Computed values

r²SCAN with semicore states predicts that a Ga atom (bonded to 4 O at 1.78 to 1.90 Å) in amorphous phase of InGaZnO4 (270 K/ps quench) (defect-free quenched configuration #5) (remark: such values missed their lab check; a learned potential made the glass) has a ⁷¹Ga NMR quadrupolar coupling parameter C_Q of -23.2 MHz.